Computed values

| Formula | Symmetry | Method | Result |
|---|---|---|---|
| rhombohedral BaAlF6 | R-3m | r²SCAN | interband ε2 (3 eV) 0.42; interband ε2 (5 eV) 0.00 |
| LaYPdAg | Amm2 | r²SCAN | interband ε2 (0.5 eV) 71; interband ε2 (0.75 eV) 48; interband ε2 (1 eV) 31; interband ε2 (1.25 eV) 20; interband ε2 (1.5 eV) 13; interband ε2 (2 eV) 13 |
| hexagonal Y3CoGa5 | P-62m | r²SCAN | interband ε2 (0.5 eV) 40; interband ε2 (0.75 eV) 29; interband ε2 (1 eV) 29; interband ε2 (1.25 eV) 20; interband ε2 (1.5 eV) 22; interband ε2 (2 eV) 25 |
| HfRhPdIn | F-43m | r²SCAN | interband ε2 (0.5 eV) 42; interband ε2 (0.75 eV) 29; interband ε2 (1 eV) 32; interband ε2 (1.25 eV) 20; interband ε2 (1.5 eV) 12; interband ε2 (2 eV) 7.2 |
| trigonal Au2Ga3 | P-3m1 | r²SCAN | interband ε2 (0.5 eV) 77; interband ε2 (0.75 eV) 60; interband ε2 (1 eV) 54; interband ε2 (1.25 eV) 37; interband ε2 (1.5 eV) 38; interband ε2 (2 eV) 17 |
| rhombohedral Ca6Mg7 | R-3m | r²SCAN | interband ε2 (3 eV) 3.3; interband ε2 (5 eV) 3.0 |
| tetragonal BaAu2Ge2 | I4/mmm | r²SCAN | interband ε2 (0.5 eV) 35; interband ε2 (0.75 eV) 36; interband ε2 (1 eV) 28; interband ε2 (1.25 eV) 17; interband ε2 (1.5 eV) 12; interband ε2 (2 eV) 8.2 |
| MnRhAs | P-62m | r²SCAN | interband ε2 (0.5 eV) 30; interband ε2 (0.75 eV) 50; interband ε2 (1 eV) 38; interband ε2 (1.25 eV) 23; interband ε2 (1.5 eV) 21; interband ε2 (2 eV) 17 |
| hexagonal Sc2RuGa3 | P6_3/mmc | r²SCAN | interband ε2 (0.5 eV) 33; interband ε2 (0.75 eV) 29; interband ε2 (1 eV) 34; interband ε2 (1.25 eV) 34; interband ε2 (1.5 eV) 26; interband ε2 (2 eV) 22 |
| tetragonal La2MgBi | P4/mmm | r2SCAN+rVV10 | interband ε2 (3 eV) 12; interband ε2 (5 eV) 7.5 |
| monoclinic LaNi2Sb2 | C2/m | r²SCAN | interband ε2 (3 eV) 10; interband ε2 (5 eV) 12 |
| orthorhombic LaY2Al | Immm | r²SCAN | interband ε2 (0.5 eV) 46; interband ε2 (0.75 eV) 28; interband ε2 (1 eV) 28; interband ε2 (1.25 eV) 38; interband ε2 (1.5 eV) 27; interband ε2 (2 eV) 22 |